Calculated properties

| Crystal | Space group | System | Theory | Ionization energy [eV] |
|---|---|---|---|---|
| BiInSe$_2$Te | #160 | nanosheet, number of layers: 1 | r2SCAN+D4 | 5.54 |
| 6H-cadmium iodide | #156 | nanosheet, 2-layer stack | LDA | 6.32 |